[HSE06 hybrid DFT] K2AlInSb2 in P2/m, 2 + 2 superlattice: average bond length from In to its 4 closest atoms = 2.894 Å, average bond length from Al to its 4 closest atoms = 2.793 Å